MgY3Ir2RhZn2 (space group Amm2) was studied in DFT (r2SCAN), where its a equals 3.933 Å, its lattice constant b equals 12.41 Å, its lattice parameter c equals 7.128 Å, its ρ_calc equals 8.679 g/cm^3, its average nearest-neighbor distance ⟨d_NN⟩ equals 2.722 Å and its shortest interatomic distance d_min equals 2.616 Å.
The (100) surface of CaAuCuGe2 (space group I-4m2) (6.3 Å film) was studied in DFT (r2SCAN), where its WF equals 4.1 eV.
The (100) surface of GdCoSi3 (space group I4mm) (6.0 Å film) was studied in DFT (PBEsol), where its density of states within about 0.2 eV of the Fermi energy equals 0.501 states/eV per atom, its spin polarisation near the Fermi level equals -3.76 % and its maximum spin magnetic moment on a single atom equals 6.953 Bohr magnetons.
Within r2SCAN+D3(BJ), a 2D sheet of ordered Mg0.5Cd0.5I2 (space group P2/m) (2 layers) is found to have a cleaving energy of 0.2 J/m^2.